kesterite Ag$_2$ZnSiSe$_4$, Si(2p) photoemission peak, reference: silicon, in space group 227; r²SCAN; binding energy below the valence band edge 100.50 eV; core-level shift 1.71 eV; initial-state CLS 1.49 eV; final-state contribution to the CLS 0.22 eV
Pb$_4$Zr$_3$TiO$_{12}$ (I4mm, No. 107), O(1s) photoemission peak, reference: IrO2, in space group 136; r²SCAN; binding energy below the valence band edge 527.93 eV; core-level shift -2.07 eV; initial-state CLS -3.11 eV; final-state contribution to the CLS 1.03 eV
InNbO$_4$ (P2/c, No. 13), O(1s) photoemission peak; HSE; binding energy below the valence band edge 526.34 eV
In$_3$GaP$_4$ (P$\bar{4}$3m, No. 215), Ga(2p3/2) photoemission peak; HSE; binding energy below the valence band edge 1113.56 eV
Sn$_3$GeO$_8$ (Immm, No. 71), O(1s) photoemission peak; HSE; binding energy below the valence band edge 527.09 eV
Cu2V2O7 (Fdd2), O 1s core level; HSE; binding energy below the valence band edge 526.83 eV
AgHg$_2$AlSe$_4$ (I$\bar{4}$2m, No. 121), Se(3d) photoemission peak, reference: 2H-NbSe2, in space group 194; r²SCAN; binding energy below the valence band edge 53.44 eV; core-level shift 0.34 eV; initial-state CLS -0.11 eV; final-state contribution to the CLS 0.45 eV
Na4PuO4(OH)3·2H2O (P-1), Na 1s core level, reference: sodium, in space group 229; r²SCAN; binding energy below the valence band edge 1069.83 eV; core-level shift -1.97 eV; initial-state CLS -4.64 eV; final-state contribution to the CLS 2.67 eV
MnInO3 (P63/mmc), In 3d core level, reference: indium, in space group 139; r²SCAN; binding energy below the valence band edge 444.49 eV; core-level shift 0.59 eV; initial-state CLS -0.86 eV; final-state contribution to the CLS 1.45 eV
LaTiNbO$_6$ (C2, No. 5), Ti(2p3/2) photoemission peak; HSE; binding energy below the valence band edge 454.97 eV
InSbSe3 (Pnma), In 3d5/2 core level; HSE; binding energy below the valence band edge 440.92 eV
Gd$_2$Sn$_2$O$_7$ (Fd$\bar{3}$m, No. 227), O(1s) photoemission peak, reference: IrO2, in space group 136; r²SCAN; binding energy below the valence band edge 527.96 eV; core-level shift -2.04 eV; initial-state CLS -3.56 eV; final-state contribution to the CLS 1.52 eV
LaNiIrO$_6$ (P312, No. 149), Ni(2p3/2) photoemission peak; r²SCAN+U; binding energy below the valence band edge 856.28 eV
MgB4 (Pnma), Mg 2p3/2 core level; HSE; binding energy below the valence band edge 51.04 eV
monoclinic Ga$_2$S$_3$, Ga(2p3/2) photoemission peak; HSE; binding energy below the valence band edge 1113.85 eV
ZrSn(PO$_4$)$_2$ (C2/m, No. 12), P(2p3/2) photoemission peak; HSE; binding energy below the valence band edge 130.79 eV